First-principles data

the aqueous cleavage of the Si-N bond of Si(NH2)2-NH in the ring Si(NH2)2NH(SiH2NH)2 (a cluster model of silicon nitride) by F⁻, 3 further explicit waters, etchant at 1 mol/L, associative path; PBE0-D3(BJ)/SMD//B3LYP-D4 (remark: this method missed its lab check; the change with temperature is unreliable; ωB97M-V's Si-N barriers are far below those from measured etch rates); log10 of the Eyring rate constant per bond (s⁻¹) at 80 °C and 1 M etchant: -0.6
SiH2-Si + HF2⁻ reaction in water (Si–Si cleavage, (100)-like edge of the H-capped Si10 cage), 1 M etchant, 3 more waters treated explicitly, associative channel; r²SCAN-D4/SMD//B3LYP-D4 (remark: this method missed its lab check; the change with temperature is unreliable; rough, as its top isn't a saddle; B3LYP-D4 and ωB97M-V disagree, so the saddle may be misplaced); log10 of the Eyring rate constant per bond (s⁻¹) at 80 °C and 1 M etchant: -3.0
Si-H bond breaking in Si(OH)F2-H (etch species: HF2⁻, solvent: water), 1 M etchant, 3 more waters treated explicitly, associative channel; PBE0-D3(BJ)/SMD//B3LYP-D4 (remark: this method missed its lab check; the change with temperature is unreliable); log10 of the Eyring rate constant per bond (s⁻¹) at 80 °C and 1 M etchant: 5.2
Si(NHSiH3)2(OH)-OSiH3 + HF2⁻ reaction in water (Si–O cleavage, silicon oxynitride cluster model), 1 M etchant, 3 more waters treated explicitly, associative channel; ωB97M-V/C-PCM//B3LYP-D4 (remark: this method missed its lab check; the change with temperature is unreliable); log10 of the Eyring rate constant per bond (s⁻¹) at 80 °C and 1 M etchant: 3.4